O vacancy near the a-SiO2/monolayer-MoS2 interface, at a depth of 6.5 Å in amorphous SiO2 from interface 2, 2-fold coordinated by Si / HISS (remark: one site in one model; a metastable level in HSE06; a nearby site is lower; a lower state of another sort isn't counted; includes a wider rearrangement of the stack; not converged with the cell's size; the same calculation in HSE06 missed its lab check) / transition level above valence band of monolayer MoS2 (+2/+1): 0.95 eV